Q: What does PBEsol give for Cu5Al4 (space group I4/mmm)?
A: The density of states within about 0.2 eV of the Fermi level is 0.322 states/eV per atom, the shear modulus (Hill average) is 38.79 GPa, the Young's modulus (Hill average) is 105.8 GPa, the elastic constant C11 is 165.9 GPa, the elastic constant C12 is 118.8 GPa and the elastic constant C13 is 101.1 GPa.

Q: What does r2SCAN give for the (11-20) surface of Ba6Pd2Zn (space group P-31m) (3.9 Å film)?
A: The work function is 2.25 eV.

Task: estimate the r2SCAN result for a P(Po) center in LiNaPo (space group P4/nmm, tetragonal) (site fraction 1/8).
Answer: calculated widest gap near the Fermi level 1.939 eV and calculated gap between filled and empty levels 0.000 eV

Task: estimate the r2SCAN result for Bi2TiHf3P2 (space group P3m1, trigonal).
Answer: energy of formation -0.90 eV/atom

Q: What does r2SCAN give for Cu7Co (space group P2_1/m, monoclinic) (remark: doubtful)?
A: The volume is 11.4 Å³/atom.

Task: estimate the r2SCAN result for InPd2Sr5 (space group Fmmm, orthorhombic).
Answer: density of states within about 0.4 eV of the Fermi level 0.505 states/eV per atom

Q: What does HSE06 give for the (10-10) surface of 2H-silver aluminate (7.5 Å thick)?
A: The calculated smallest direct gap is 3.634 eV.

Q: What does rev-vdW-DF2 give for a slab cut parallel to the (100) plane of RhLaSb2 (thickness t ≈ 13 Å (ordered-cell indices))?
A: The calculated band gap is 0.00 eV.